Simulation summary

According to HSE06, hydrogen interstitial near the heterointerface of an amorphous La₂O₃ film on amorphous HfO₂ (in amorphous La₂O₃, 5.3 Å away from interface 2, relaxed coordination 1 × La + 1 × O in charge state +1 and 3 × La in charge state -1) (remark: one site in one model; a metastable level; includes a wider rearrangement of the stack; the H stays a proton, with its electrons on the stack's own atoms; this method missed its lab check) has a (+1/0) charge transition level above the VBM of amorphous La₂O₃ of 3.97 eV, a depth of the (+1/0) defect level below the conduction band edge of amorphous La₂O₃ of 0.75 eV, a (+1/0) charge transition level above the VBM of amorphous HfO₂ of 4.68 eV, a depth of the (+1/0) defect level below the conduction band edge of amorphous HfO₂ of 0.87 eV, a (0/-1) charge transition level above the VBM of amorphous La₂O₃ of 1.93 eV and a depth of the (0/-1) defect level below the conduction band edge of amorphous La₂O₃ of 2.80 eV.